Computed values

HSE06-D3(BJ)//r2SCAN+rVV10 gives the etch step (*O)3Si(OH) + HF(g) + NH3(g) → (*O)3SiF + H2O(g) + NH3(g) (HF replacing OH, with NH3 as the proton's relay) on α-quartz SiO$_2$(10$\bar{1}$0) with a vicinal silanol density of 7.6 nm⁻² (1.31 nm² slab model) a theoretical band gap of the thin slab before the reaction step, including surface states of 7.55 eV, a HOMO level of the slab before the etch step (E$_{vac}$ = 0) of -9.41 eV, a slab LUMO energy vs. vacuum before the reaction step of -1.87 eV, a theoretical post-step slab gap (thin slab, incl. surface states, free of gaseous products) of 7.42 eV, a highest occupied energy level of the slab relative to vacuum after the reaction step and removal of any gaseous product of -9.29 eV and an E$_{LUMO}$ of the reacted slab (E$_{vac}$ = 0, any gas product removed) of -1.87 eV.